Computed values

Q: What does r2SCAN+rVV10 give for N2O adsorbate on the clean (111) surface of palladium (molecularly adsorbed at 0.95 per nm²)?
A: The shortest bond from adsorbate N to surface Pd is 2.16 Å, the largest change in N-N bond length on adsorption is 0.007 Å and the largest adsorption-induced change in N-O bond length is -0.003 Å.